{"compound": "α-cristobalite SiO2(101) surface with 4.9 single silanol groups per nm²", "system": "surface O atom (bonded to Si, and to Mo of the adsorbate; 0.1 Å above the adsorbate-free surface's top heavy atom) beside the adsorbed product of the step O-MoOCl3* + H2S → O-MoOCl2(SH)* + HCl (earlier: MoOCl4 binds at O-H and loses Cl as HCl), coverage = 0.61/nm2", "method": "HSE06 ΔSCF on r2SCAN+rVV10 geometries", "remark": "its lab check passed, but had no case like this; the product may have lower forms; less sure, as electrons probably drifted into a level that the hole pulls down", "O 1s XPS binding energy referred to the vacuum level of the surface before adsorption and calibrated to a single measured peak [eV]": 538.08, "O 1s binding energy shift relative to the substrate peak [eV]": 0.12}
{"compound": "O-precovered Ru(0001) (0.25 ML, hcp sites, 2×2)", "system": "O atom (bonded to C, and to 2 Ru of the surface) of intact adsorbed HCHO, coverage = 0.99/nm2", "method": "RPBE ΔSCF on r2SCAN+rVV10 geometries", "O 1s core-level binding energy relative to E_F (calibrated against one experimental peak) [eV]": 530.62}